First-principles data

Calculations on chemisorbed oxygen on Al(111) with the mean of r2SCAN and BEEF-vdW yield an O adsorption energy at 1/4 ML coverage of -4.46 eV, an E_ads(O) from 1/4 to 1/2 ML of -4.79 eV, an adsorption energy of oxygen on increasing the coverage from 1/2 to 1 ML of -5.11 eV, an adsorbate-induced work function change at 1/4 ML of -0.07 eV, an out-of-plane O vibration frequency at 1/4 monolayer of 373 cm⁻¹ and a surface–subsurface layer swap energy with adsorbed O of 0.00 eV per atom.
With the mean of r2SCAN and BEEF-vdW, we obtain for O* on the Rh(111)-supported Pd monolayer with +1% applied strain an O adsorption energy at 1/4 ML coverage of -1.02 eV, an adsorbate-induced work function change at 1/4 ML of 0.86 eV and a surface–subsurface layer swap energy with adsorbed O of -0.14 eV per atom.
With HSE06 (free layers: 2, k points: 12, layers: 4), we obtain for oxygen on a monolayer of Pt on Ag on Au(111) an O adsorption energy at 1/4 ML coverage of -1.53 eV, an E_ads(O) from 1/4 to 1/2 ML of -0.73 eV and an adsorbate-induced work function change at 1/4 ML of -0.18 eV.
Calculations on atomic oxygen on a +0.5% strained Fe(110) surface with HSE06 (free layers: 2, layers: 6) yield an O adsorption energy at 1/4 ML coverage of -3.82 eV and an adsorbate-induced work function change at 1/4 ML of 0.36 eV.